| crystal | space group | system | method | remark | result |
|---|---|---|---|---|---|
| amorphous indium gallium oxide with an atomic In:Ga ratio of 2:1 | - | O atom (neighbours In at 2.12 Å (which has 6 O), In at 2.15 Å (3 O), In at 2.19 Å (6 O); 3.67 Å from the defect) at an O vacancy (charge 0; the missing O was bonded to 4 In; nearest metals In at 1.8 Å, In at 2.1 Å, In at 2.3 Å, In at 2.7 Å and Ga at 3.7 Å) | LAK ΔSCF on r²SCAN geometries | not checked against measurements; a learned potential made the glass | core-level O 1s binding-energy shift (relative to its element's mean in the defect-free film) -0.40 eV |
| OH⁻-induced cleavage of the Si-C bond of SiF₃-C₂H₅ in water (cluster model of an as-deposited or plasma-treated low-k film) | - | 3 further explicit waters, etchant at 1 mol/L, associative path | r²SCAN-D4/SMD//B3LYP-D4 | this method missed its lab check; the change with temperature is unreliable | log10 of the Eyring rate per bond in s⁻¹ (80 °C, 1 mol/L of etchant) -5.8 |
| rhombohedral Sb2Te3 | R-3m | interstitial Pd | DD-RSH-CAM | a lower state may be missing; a further charge may be stable; this method missed its lab check | only stable charge 0.00 e |
| formation of [Sr(C₁₀H₁₂N₂O₈)(H₂O)₃]²⁻ and 6 H₂O from aqueous [Sr(H₂O)₉]²⁺ and C₁₀H₁₂N₂O₈⁴⁻ | - | ligand, in any protonation state: ethylenediaminetetraacetate | ωB97M-V/SMD//B3LYP-D4 with no outer waters | this method missed its lab check; the method's mean absolute error on like measurements is 9.3 log units | log10 of the binding constant at 25 °C 25.8; standard Gibbs energy of reaction at 25 °C -147.2 kJ/mol |
| an O vacancy with added S near the interface of monoclinic HfO2(001) on amorphous SiO2 | - | 0.2 Å into the monoclinic HfO2 from interface 1 | hybrid DFT (HSE06) | one site in one model; the defect moves or rebonds away from this site; not checked against measurements | binding energy (positive if bound) relative to a free S atom (Fermi level at mid-gap of monoclinic HfO2) 1.53 eV |
| hexagonal GaN | - | manganese dopant on a gallium site next to a scandium dopant on a gallium site (MnGa–ScGa), charge -1, spin 5/2, about Cs symmetry, nucleus: N with 3 Ga at 1.90 to 1.91 Å and 1 Mn at 2.07 Å, 2.07 Å from the atom with the most spin | r²SCAN on HSE06 geometries | - | quadrupole coupling eQVzz/h of ¹⁴N -1.46 MHz; net spin on the atom (in its Voronoi cell) 0.074 electrons |
| Al₂O₃ on arsenic-terminated (001) In₀.₅Ga₀.₅As | - | O atom (bonded to 2 Al at 1.69 to 1.70 Å with an angle of 137°; 3.1 Å from the defect's centre; 1.4 Å into the amorphous Al2O3 from the interface) at an O vacancy (charge 0; 1.0 Å into the amorphous Al2O3 from the interface) in a stack | PBEsol ΔSCF on HSE06 geometries | atoms' shifts narrowly missed their lab check; one small model of the interface; the alloy is an ordered stand-in; includes a wider rearrangement of the stack | core-level O 1s binding-energy shift (relative to the mean line inside the amorphous Al2O3 without the defect) -2.00 eV; initial-state part of the O 1s shift (relative to the mean line inside the amorphous Al2O3 without the defect) -1.52 eV; final-state (screening) part of the O 1s shift (relative to the mean line inside the amorphous Al2O3 without the defect) -0.48 eV |
| a-InGaZnO (In:Ga:Zn = 4:1:1) | - | O atom (bonded to 2 In and 1 Zn; 3.34 Å from the defect) at an O vacancy (charge +2; the missing O was bonded to 2 In and 1 Zn; nearest metals In at 2.3 Å, Zn at 2.4 Å, In at 2.6 Å, Zn at 2.9 Å and In at 3.1 Å) | LAK on r²SCAN geometries | such values missed their lab check; a learned potential made the glass | quadrupole coupling C_Q of ¹⁷O 5.47 MHz |
| Si-N bond cleavage in SiF₃-N(SiH₃)₂ (silicon nitride cluster model) by CH3COOH in water | - | 3 further explicit waters, etchant at 1 mol/L, associative path | LC-ωPBE-D3(BJ)/SMD//B3LYP-D4 | this method missed its lab check; no saddle was found, so a constrained structure stands in for it | Gibbs energy of the first transition state relative to the separated reactants (Si-O forms, 25 °C) 34.1 kJ/mol |
| interstitial H in amorphous In-Ti oxide (In:Ti = 5:1) | - | mean over sites, Fermi level at the conduction band minimum, against ½H2 | HISS | a learned potential made the glass; not checked against measurements; single trapped electrons weren't searched, and may be lower in hybrids; some of its traps are shallow in r2SCAN, and may ionise in a larger cell | formation energy (charge -1) 0.20 eV |
| a-InGaZnO (In:Ga:Zn = 1:3:6) | - | O atom (bonded to 2 Ga and 1 Zn; 2.77 Å from the defect) at an O vacancy holding one H (charge +1; as H on metal; the missing O was bonded to 2 Ga and 2 Zn; nearest metals Zn at 1.8 Å, Ga at 1.9 Å, Ga at 2.4 Å, Zn at 2.4 Å and Ga at 3.5 Å) | LAK on r²SCAN geometries | such values missed their lab check; a learned potential made the glass | quadrupole coupling C_Q of ¹⁷O 3.50 MHz |
| hydroxylated (101) face of α-cristobalite SiO₂ with 4.9 OH nm⁻² present as single silanols | - | band of the O-H stretch of weakly hydrogen-bonded OH bonded to Si (the higher in wavenumber of 2 such; 2 modes per cell) at the reacting site before the step O-H* + Hf(MeCp)2Me(OMe) → O-Hf(MeCp)2(OMe)* + CH4, 1.6 nm² cell | r²SCAN+rVV10 | not checked against measurements | infrared intensity (per cell, field normal to the surface) 8.9 km/mol |
| aqueous cleavage of the Si-O bond of Si(OSiH3)2(O⁻)-OSiH3 (a cluster model of SiO2 in an alkali) by HF2⁻ | - | 3 further explicit waters, etchant at 1 mol/L, associative path | ωB97M-V/C-PCM//B3LYP-D4 | this method missed its lab check; continuum solvation is poor at so high a charge | Gibbs energy barrier at 25 °C (largest rise from the reactants or any minimum reached first) 50.1 kJ/mol; log10 of the Eyring rate per bond in s⁻¹ (25 °C, 1 mol/L of etchant) 4.0 |
| amorphous phase of SnO₂ | - | reaction Sn-O + CH3OH → Sn-OCH3 + H-O of one molecule with one Sn-O bond, lowest found in a search over such bonds | rev-vdW-DF2 on r²SCAN+rVV10 geometries | barely checked against measurements; a learned potential made the glass; probably about 0.2 eV too low, to judge by coupled cluster on molecules; the search is unsure in glasses with a metal; the molecule may have easier ways to react; the attacked bond doesn't fully break | transition-state energy (relative to the free gas and the empty glass) 1.33 eV |
| amorphous Al₂O₃ with 7.2 OH groups/nm² | - | Ta atom (bonded to 4 N, and to O of the surface) of intact adsorbed Ta(NtBu)(NEt2)3, coverage 0.45 per nm² | HSE06 ΔSCF on r²SCAN+rVV10 geometries | its lab check passed, but had no case like this; one small patch, and a learned potential made the glass; the surface is metastable, as it has a lower form; its calibration, in a metal, may not carry over; at best metastable, as a reacted form is lower; less sure for a transition metal in a compound | core-level Ta 4f7/2 binding energy (from the vacuum level of the adsorbate-free surface, calibrated to one measured line) 28.69 eV |
| a Si vacancy with added 3 H near the interface of Si2N2O on Si(001) | - | 3.5 Å into the Si from interface 1 | hybrid DFT (HSE06) | one site in one model | net spin moment (charge state +3) 0.00 μB |
| wurtzite-type Al₀.₆₇Sc₀.₃₃N(0001) capacitor with Ti-terminated TiN(111) electrodes at zero bias | - | 8 cation planes thick, ordered alloy with zigzag chains of the rarer cation, rock-salt TiN strained to fit the film, single domain, with Ga in place of all the outermost cations at its top interface, polarized away from the top interface | HSE06 band edges on the r²SCAN+rVV10 line-up | this method missed its lab check; the electrode is strained by up to 5.6%; an interface reacted; carriers spilled into the film in r2SCAN+rVV10, so barriers and fields reflect a pinned band edge, not the interface | electron barrier (interface that the polarization points away from) -0.42 eV; electron barrier (interface that the polarization points toward) 2.21 eV; hole barrier (interface that the polarization points away from) 4.94 eV; hole barrier (interface that the polarization points toward) 2.31 eV |
| Mg 6-atom cluster on dimerized Si(100)-(2×1) carrying a single H on every dimer atom | - | lowest form found, unreacted with the surface | HSE06+D3(BJ)//r²SCAN+rVV10 | the same calculation in r2SCAN+rVV10 missed its lab check; the intact adatom is only metastable; a larger cell may hold a lower, longer shape; rests on an intact structure that is metastable against reacting with the surface | binding energy per atom against isolated adatoms (positive if bound) 0.25 eV |
| anatase-based superlattice with TiO₂ and HfO₂ layers parallel to the (100) plane | - | 3 and 1 cation planes in turn, stress-free, space group P21/m, the ideal anatase cell's axes, single domain at 0 K and fixed strain | DFT (LDA) | the same calculation in r2SCAN+rVV10 missed its lab check | mean static permittivity 50.0; static permittivity normal to the layers 70.9; static permittivity along a 71.0; static permittivity along b 55.3; static permittivity along c 23.6 |
| amorphous indium gallium oxide with an atomic In:Ga ratio of 1:1 | - | O atom (bonded to 1 In and 2 Ga at 1.82 to 2.15 Å), defect-free, quenched sample 5 | DFT (r2SCAN) | such values missed their lab check; a learned potential made the glass | quadrupole coupling C_Q of ¹⁷O 5.15 MHz; field-gradient asymmetry η 0.61 |
| Pt atom migration along the coincidence-matched Rh(111)/TiN(111) heterointerface with Ti-terminated TiN | - | matched at 16:13 surface cells, rotated by 13.9°, TiN strained by -0.4% and -0.4% | DFT-PBEsol | the same calculation in r2SCAN missed its lab check; an idealized interface; metastable, as the host can rebuild around the defect | energy of the pair of substitutional Pt and a vacancy on Rh sites above the most stable state of Pt there 1.47 eV |
| 6-atom tin cluster on an unsupported MoS₂ monolayer with one out of 16 upper-layer S atoms missing | - | lowest form found, unreacted with the surface | r²SCAN+rVV10 | this method missed its lab check | binding energy per atom against free atoms (positive if bound) 3.03 eV |
| cubic ordered Mg₀.₂₅Zn₀.₇₅Se | P4̄3m | hafnium dopant on a zinc site (HfZn), an ordered alloy | DD-RSH-CAM | - | emission width at 300 K (hole capture at charge +1) 0.35 eV |
| a Ga vacancy near the interface of pseudomorphic Al0.25Ga0.75N on GaN(0001) | - | 3.5 Å into the Al0.25Ga0.75N from interface 2, the N face, (000-1), of GaN against Al0.25Ga0.75N, at a site bonded to 4 N | DFT (r2SCAN) | one site in one model; the defect moves or rebonds away from this site; includes a wider rearrangement of the stack; a broken-symmetry spin state; the same calculation in HSE06 missed its lab check | effective correlation energy U (charge +2) -0.80 eV; effective correlation energy U (charge +1) 0.40 eV |
| h-BN | P63/mmc | Al on B's site next to a vacancy of N, at the measured lattice, charge 0, spin 1/2, about C2 symmetry, nucleus: N with 3 B at 1.43 to 1.47 Å, 1.43 Å from the atom with the most spin, mean of 2 alike | hybrid DFT (HSE06) | - | principal ¹⁴N hyperfine value (smallest in size) 12.9 MHz; principal ¹⁴N hyperfine value (middle in size) 14.2 MHz; principal ¹⁴N hyperfine value (largest in size) 20.5 MHz; core-polarization part of the isotropic ¹⁴N hyperfine coupling -1.14 MHz |
| ferroelectric LiNbO₃ | - | vanadium dopant on a niobium site, with the pure elements as reservoirs | r²SCAN with HSE06 band edges | not checked against measurements | formation energy with Fermi level in mid gap 1.68 eV; most stable charge with Fermi level in mid gap 0.00 e |
| the transition state of the gas-phase ligand exchange NbBr5 + BCl3 → NbBr4Cl + BBrCl2 | - | singlet path, step 1 of 2 | ωB97X-D3(BJ) | - | Nb-Br distance (bond that the reaction breaks) 2.56 Å; Nb-Br Mayer bond order (bond that the reaction breaks) 0.87; B-Cl distance (bond that the reaction breaks) 1.84 Å; B-Cl Mayer bond order (bond that the reaction breaks) 0.97; Nb-Cl distance (bond that the reaction forms) 2.73 Å; Nb-Cl Mayer bond order (bond that the reaction forms) 0.44 |
| clean Cu₂O(111) | - | C atom (bonded to 3 H and C) of intact adsorbed EtOH, coverage 0.81 per nm² | r²SCAN+rVV10 | another termination may be more stable; the surface is metastable, as it has a lower form; includes a rearrangement of the slab | shortest bond length C-H 1.09 Å; longest bond length C-H 1.10 Å; bond length C-C 1.50 Å; height above the adsorbate-free surface's top heavy atom 2.3 Å |
| the gas-phase ion-pair formation e⁻ + LaCp2Br → LaCpBr⁺ + Cp⁻ + e⁻ | - | - | PBE0-D3(BJ)//ωB97X-D3(BJ) | not checked against measurements | thermochemical threshold energy at 0 K 7.74 eV |
| reconstructed clean C54-TiSi₂(001) after adsorption of 0.6 Br per nm² | - | 1.57 nm² cell | r²SCAN+rVV10 | a rebuilt layer, which a real surface needn't reach | mean Bader charge (added Br bonded to 2 Ti) -0.67 e; mean Br-Ti bond length (added Br bonded to 2 Ti) 2.602 Å |
| luzonite Ga₀.₇₅Al₀.₂₅As | P4̄3m | silver dopant on a gallium site (AgGa), an ordered alloy | DFT (r2SCAN) | - | distance from the Ag atom to its nearest neighbour, As (charge -1) 2.52 Å; displacement of the Ag atom from the lattice site (charge -1) 0.03 Å; distance from the Ag atom to its nearest neighbour, As (charge -2) 2.52 Å; displacement of the Ag atom from the lattice site (charge -2) 0.00 Å |
| gas-phase dissociative electron attachment e⁻ + WCl5(NEt2) → WCl4(NEt2) + Cl⁻ | - | - | PBE0-D3(BJ)//ωB97X-D3(BJ) | not checked against measurements | thermochemical threshold energy at 0 K -1.31 eV |